Computed values

At the scalar-relativistic PBE0 level, a single gas-phase pair of neutral P and Co atoms (lowest state found, E(AB) − E(A) − E(B)) (remark: not checked against measurements) shows an E_int at R = 1.1 Å of 32.74 eV, an E_int at R = 1.2 Å of 20.08 eV, an E_int at R = 1.3 Å of 11.84 eV, an E_int at R = 1.4 Å of 6.523 eV, an E_int at R = 1.5 Å of 3.136 eV and an E_int at R = 1.6 Å of 0.868 eV.
At the CCSD(T)//PBE0-D3(BJ) level, the gas-phase reaction TeH(NiPr2) → TeH(NHiPr) + propene (remark: not checked against measurements) shows an enthalpy change of the reaction at 298 K of 64.9 kJ/mol.